According to B3LYP-D4/C-PCM, the second saddle point along the reaction path for Sn–O bond rupture by HF in water-solvated Sn(OH)2F-OSn(OH)3 (cluster model for SnO2) (3 further explicit waters, etchant at 1 mol/L, a path on which the metal first binds the new group; at this point: Sn-O breaks and H transfer) has a length of the Sn–O bond to the leaving group of 3.114 Å and an imaginary frequency (absolute value) of 57 cm-1.

According to B3LYP-D4/C-PCM, the first transition state in the aqueous cleavage of the Sn-O bond of Sn(OH)3-OSn(OH)3 (a cluster model of SnO2) by oxalic acid (3 further explicit waters, etchant at 1 mol/L, a path on which the metal first binds the new group; at this point: Sn-O forms) has a length of the Sn–O bond to the leaving group of 2.114 Å, an imaginary frequency (absolute value) of 34 cm-1, a tin–oxygen separation along the forming bond of 3.191 Å and an entering group–reaction centre–leaving group angle of 69 deg.

At the B3LYP-D4/C-PCM level, TS1 for Sn–O cleavage by HF in the SnO cluster model Sn(OH)-OSnOH in aqueous solution (3 further explicit waters, etchant at 1 mol/L, a path on which the metal first binds the new group; at this point: Sn-F forms) shows a length of the Sn–O bond to the leaving group of 2.186 Å, an imaginary frequency (absolute value) of 78 cm-1, a tin–fluorine separation along the forming bond of 2.828 Å and an entering group–reaction centre–leaving group angle of 134 deg.